rVV10 gives Ba₂Pd₄BiAs₃ in I4mm (remark: doubtful: it includes the strain energy of another functional's geometry) a ΔE_mix vs. P4/mmm BaPd₂As₂ and P4/mmm BaPd₂Bi₂ of 20.19 meV atom⁻¹.